Simulation summary

vacancy-ordered double perovskite Rb₂WCl₆, neutral W vacancy (VW), 36 atoms per supercell; rSCAN (remark: doubtful); density of states within about 0.4 eV of the Fermi level 0.484 states/eV per atom
copper zinc oxide (CuZnO₂) (space group P-4m2), Mn dopant on a Zn site (MnZn), 1-in-8 replacement; r2SCAN; density of states within about 0.4 eV of the Fermi level 0.284 states/eV per atom; spin polarisation near the Fermi level -78.21 %; net spin moment of the cell 6.999 μB; largest spin moment on one atom 1.562 μB